Calculated properties

- FeNiGa6 in Pmn21, No. 31: MACE-MPA-0 (machine-learned potential) bulk elastic modulus 87 GPa
- Au8Zn2Sn in C2/m: GGA-PBEsol bulk elastic modulus 134 GPa
- PbCdSn2Te2Se2 in Pmmm, No. 47: GGA-PBEsol bulk elastic modulus 53 GPa
- Mg2HfZn3 in P4/mmm: PET-OMAD-S (machine-learned potential) bulk elastic modulus 70 GPa
- In2Ga2AsSb3 in Amm2, No. 38: PET-MAD-S 1.6+D3(BJ) (machine-learned potential) bulk elastic modulus 49 GPa
- Ag3AuSb4Te4 in Cm: GGA-PBEsol bulk elastic modulus 41 GPa
- L12 Fe3Ni: EAM (force field) bulk elastic modulus 207 GPa
- Zr2NiGe2 in C2/m, No. 12: PET-OMat-S (machine-learned potential) bulk elastic modulus 138 GPa
- IrInO4 in I41md: GGA-PBEsol bulk elastic modulus 209 GPa
- Ta4Pt4Al3In in P-43m, No. 215: HSE bulk elastic modulus 190 GPa
- AgZnCdTlS4 in I-4, No. 82: MACE-MPA-0 (machine-learned potential) bulk elastic modulus 49 GPa
- TiPd2In in P63/mmc, No. 194: PET-MAD-S 1.6 (machine-learned potential) bulk elastic modulus 132 GPa